GGA-PBEsol predicts that Ni₂CuZn₃ [P4/mmm] ((110) in-plane biaxial strain of +2%, no out-of-plane cell relaxation) has an average DOS within approximately ±0.2 eV of the Fermi level of 0.364 states/eV per atom, a strain energy of 9.212 meV atom⁻¹ and an average in-plane stress (tensile positive) of 6.162 GPa. rSCAN predicts that NiAgPt2 [P4/mmm] (on the lattice of NiAgCu2) has an average DOS within approximately ±0.2 eV of the Fermi level of 0.703 states/eV per atom, a spin polarisation near the Fermi level of -27.85 % and a largest atomic spin magnetic moment of 0.762 μB. vdW-DF-cx predicts that TaMoSe2Te2 [P-6m2] (+1.2% biaxial strain in the (0001) plane) has an average DOS within approximately ±0.2 eV of the Fermi level of 0.690 states/eV per atom. r²SCAN gives IrRuNi₂Si₄ [Pm] an average DOS within approximately ±0.2 eV of the Fermi level of 0.329 states/eV per atom. GGA-PBE gives Ba2LaIrO6 [R-3] (+2.4% biaxial strain in the (0001) plane) an average DOS within approximately ±0.2 eV of the Fermi level of 0.361 states/eV per atom, a spin polarisation near the Fermi level of -96.50 %, a largest atomic spin magnetic moment of 0.872 μB, a strain energy of 9.129 meV atom⁻¹ and an average in-plane stress (tensile positive) of 3.934 GPa. r²SCAN gives Cu₂NF [P4̄m2] an average DOS within approximately ±0.2 eV of the Fermi level of 0.308 states/eV per atom and an average electron speed at the Fermi level of 3.649 10⁵ m/s. optB88-vdW predicts that Sn2NCl [R-3m] has an average DOS within approximately ±0.2 eV of the Fermi level of 0.199 states/eV per atom and an average electron speed at the Fermi level of 5.115 10⁵ m/s. GGA-PBEsol predicts that AuCuNiSn [Pmn2₁] has an average DOS within approximately ±0.2 eV of the Fermi level of 0.464 states/eV per atom. LDA gives ReMoO₆ [P4/mmm] ((001) biaxial strain, ε = +2%) an average DOS within approximately ±0.2 eV of the Fermi level of 0.159 states/eV per atom, a strain energy of 20.77 meV atom⁻¹ and an average in-plane stress (tensile positive) of 12.23 GPa. GGA-PBE gives TiMo₂CrB₄ [Amm2] ((100) biaxial strain, ε = -1%) an average DOS within approximately ±0.2 eV of the Fermi level of 0.558 states/eV per atom, a strain energy of 3.876 meV atom⁻¹ and an average in-plane stress (tensile positive) of -6.155 GPa. GGA-PBEsol gives NiSn [Pm3̄m] an average DOS within approximately ±0.2 eV of the Fermi level of 0.553 states/eV per atom, an average electron speed at the Fermi level of 6.078 10⁵ m/s, a C11 of 150.9 GPa, a C12 of 109.4 GPa and a C44 of -0.90 GPa. GGA-PBEsol gives Mo₃Fe₃Sn₂ [Amm2] (-2.4% [001] uniaxial strain) an average DOS within approximately ±0.2 eV of the Fermi level of 0.627 states/eV per atom, a spin polarisation near the Fermi level of 3.35 %, a largest atomic spin magnetic moment of 2.233 μB, a strain energy of 5.086 meV atom⁻¹ and a uniaxial normal stress (compression negative) of -4.445 GPa. r²SCAN gives SnGe₂Si₅ [P3m1] (under an applied pressure of 2 GPa) an average DOS within approximately ±0.2 eV of the Fermi level of 0.101 states/eV per atom. r²SCAN predicts that ReSSe [R3m] has an average DOS within approximately ±0.2 eV of the Fermi level of 0.677 states/eV per atom and an average electron speed at the Fermi level of 3.600 10⁵ m/s. GGA-PBEsol predicts that a sheet of VSnS4 (+1% biaxial strain in its plane) has an average DOS within approximately ±0.2 eV of the Fermi level of 0.415 states/eV per atom, a spin polarisation near the Fermi level of 53.83 %, a largest atomic spin magnetic moment of 0.623 μB, a strain energy of 1.921 meV atom⁻¹ and an average in-plane stress σ_2D (+ tensile, − compressive) of 0.867 N/m. rev-vdW-DF2 gives HfRh₃ [Pm3̄m] ((001) biaxial strain, ε = -3.6%) an average DOS within approximately ±0.2 eV of the Fermi level of 0.868 states/eV per atom, an average electron speed at the Fermi level of 4.470 10⁵ m/s, a strain energy of 45.69 meV atom⁻¹ and an average in-plane stress (tensile positive) of -14.15 GPa. GGA-PBE gives MnBC [P6̄m2] an average DOS within approximately ±0.2 eV of the Fermi level of 0.316 states/eV per atom, an average electron speed at the Fermi level of 4.722 10⁵ m/s, a spin polarisation near the Fermi level of -40.80 % and a largest atomic spin magnetic moment of 3.297 μB. GGA-PBEsol predicts that FePdB₂ [I4̄m2] (constrained to the FeCoB₂ lattice) has an average DOS within approximately ±0.2 eV of the Fermi level of 0.578 states/eV per atom, a spin polarisation near the Fermi level of -69.65 % and a largest atomic spin magnetic moment of 0.632 μB. r²SCAN predicts that Nb₃V₂CN₄ [Amm2] has an average DOS within approximately ±0.2 eV of the Fermi level of 0.412 states/eV per atom. GGA-PBEsol gives Be₄ReGa [F4̄3m] an average DOS within approximately ±0.2 eV of the Fermi level of 0.538 states/eV per atom. GGA-PBEsol gives LaReSbBi [I4/mmm] an average DOS within approximately ±0.2 eV of the Fermi level of 0.768 states/eV per atom. LDA gives Pt₃Zn₃SnSb [Pmm2] ((100) biaxial strain, ε = -0.75%) an average DOS within approximately ±0.2 eV of the Fermi level of 0.300 states/eV per atom. r²SCAN predicts that NbCoCu [Imma] (-1.2% uniaxial strain along [001]) has an average DOS within approximately ±0.2 eV of the Fermi level of 0.921 states/eV per atom, a spin polarisation near the Fermi level of -0.56 %, a largest atomic spin magnetic moment of 1.706 μB, a strain energy of 0.715 meV atom⁻¹ and a uniaxial normal stress (compression negative) of -1.438 GPa. WC predicts that Ge₂Si₃C₃Sn₂ [P3m1] has an average DOS within approximately ±0.2 eV of the Fermi level of 0.167 states/eV per atom.